1. nickel disilicide (Fm3̄m, No. 225): r2SCAN+rVV10 on rescaled r2SCAN geometries formation energy per atom -0.36 eV atom⁻¹; vs lab value: formation enthalpy = -92.9 kJ/mol (298 K)